Ba3LaHf2O9 (space group P-3m1) was studied in r2SCAN meta-GGA, where its nearest neighbours (Hf–O) equals 2.04 Å, its nearest neighbours (La–O) equals 2.34 Å and its nearest neighbours (Ba–O) equals 3.01 Å. Within r2SCAN meta-GGA, ErCrO4(OH) (space group P21/c, no. 14) is found to have a nearest neighbours (O–H) of 0.97 Å, a nearest neighbours (Cr–O) of 1.62 Å and a nearest neighbours (Er–O) of 2.23 Å.